We ran PBEsol ΔSCF on r2SCAN geometries on a nearest-neighbor Sc_Zr–Ta_Zr pair in m-ZrO2 (charge 0, atom: Ta with 7 O at 1.94 to 2.24 Å, part of the defect) (remark: such values missed their lab check, which had only other elements; the frozen core may make Ta's shifts 10 to 20% too large) and found that its Ta 4f core-level binding energy shift relative to substitutional Ta on the Zr site in charge state +1 is -0.23 eV.
We ran PBEsol ΔSCF on r2SCAN geometries on a nearest-neighbor Ta_W–H_i pair in 2H-WSe2 (2H polytype, at the measured lattice, charge 0, atom: Ta with 1 H at 1.98 Å, 6 Se at 2.55 to 2.59 Å and 2 W at 3.27 Å, part of the defect) (remark: such values missed their lab check, which had only other elements; the frozen core may make Ta's shifts 10 to 20% too large) and found that its Ta 4f core-level binding energy shift relative to substitutional Ta on the W site in charge state -1 is 0.64 eV.
When a nearest-neighbor Lu_Hf–Ta_Hf pair in baddeleyite-type HfO2 (charge 0, atom: Ta with 7 O at 1.91 to 2.21 Å, part of the defect) is calculated with HSE06 ΔSCF on r2SCAN geometries (remark: such values missed their lab check, which had only other elements; the frozen core may make Ta's shifts 10 to 20% too large), the Ta 4f core-level binding energy shift relative to substitutional Ta on the Hf site in charge state +1 is -0.30 eV.
When a nearest-neighbor C_O–Ta_Hf pair in ZrHfO4 (Pc, monoclinic) (polar orthorhombic phase, Hf and Zr in alternate (001) planes, charge -3, on the O site with 2 Hf at 2.13 to 2.25 Å and 2 Zr at 2.13 to 2.26 Å, atom: Ta with 1 C at 1.98 Å and 5 O at 2.11 to 2.27 Å, part of the defect) is calculated with HSE06 ΔSCF on r2SCAN geometries (remark: such values missed their lab check, which had only other elements; the frozen core may make Ta's shifts 10 to 20% too large), the Ta 4f core-level binding energy shift relative to substitutional Ta on the Hf site in charge state +1 is -4.07 eV.